Within MS1, a (100) slab of Mg2IrSi2 (space group No. 127) (t_film = 15.5 Å) is found to have a calculated electronic band gap of 0.00 eV. Within hybrid DFT (HSE06), a (100) film of SrPtAuSn2 (about 9 Å thick (on the ordered crystal's own axes), with Pb for the outermost Sn) (remark: doubtful) is found to have a DOS within ~0.2 eV of EF of 0.404 states/eV per atom. Within HISS, a (001) slab of MgPd2 (space group No. 62) (t_film = 12.2 Å) is found to have a calculated electronic band gap of 0.00 eV. The point defect Pb_Sn in Fe3SnC (space group No. 221) (1 out of 8) was studied in r²SCAN+rVV10, where its DOS within ~0.4 eV of EF equals 0.651 states/eV per atom, its spin polarization around the Fermi energy equals -44.31 %, its total magnetic moment per cell equals 47.33 μ_B and its largest single-site spin moment (m_max) equals 2.070 μ_B. Ni2Pt2Ag5 (space group No. 71) was studied in DFT (r2SCAN), where its DOS within ~0.4 eV of EF equals 0.523 states/eV per atom, its spin polarization around the Fermi energy equals -42.95 %, its largest single-site spin moment (m_max) equals 0.836 μ_B and its mixing energy relative to Ni4Ag5 and Pt4Ag5 in the I4/mmm structure equals -41.81 meV per atom. A sheet of As2O3 (space group No. 5) (2-layer) was studied in r²SCAN+D3(BJ), where its conduction band minimum below the vacuum level equals 2.10 eV. A (0001) slab of Ag3ZnIn3 (space group No. 194) (t_film = 4.5 Å) was studied in hybrid DFT (HSE06) (remark: doubtful), where its DOS within ~0.2 eV of EF equals 0.454 states/eV per atom. Within hybrid DFT (HSE06), the point defect V_Au⁰ (site 5 of 7) in MnAu14Ge (space group No. 38) (32-atom supercell, referenced to the pure elements) (remark: doubtful: it includes the strain energy of another functional's geometry) is found to have an E_form of 0.20 eV.